Simulation summary

Within LAK on r2SCAN geometries, an O atom (bonded to 1 In and 3 Zn; 2.96 Å from the defect) at interstitial H (charge -1; as H on metal; nearest metals Zn at 1.7 Å, In at 1.8 Å, Zn at 2.9 Å, In at 3.2 Å and Ga at 3.3 Å) in low-density amorphous structure of InGaZnO<sub>4</sub> at 4.75 grams per cubic centimetre (remark: such values missed their lab check; a learned potential made the glass; usually not the lowest form at this charge) is found to have a ¹⁷O QCC (C_Q) of -2.43 MHz.